Calculated properties

bare (010) surface of NiSi (space group Pnma, b < a and b < c), surface Ni atom (bonded to 4 Si, and to Cl and Zr of the adsorbate; level with the adsorbate-free surface's top heavy atom; one of 2 alike) beside intact adsorbed ZrCl4, adsorbed at an areal density of 0.89/nm² by RPBE ΔSCF on r2SCAN+rVV10 geometries (remark: its lab check passed, but had no case like this; the thin slab distorts; the surface is metastable, as it has a lower form; a bond of the surface opens) → ΔBE(Ni 2p3/2) vs. the substrate peak -0.95 eV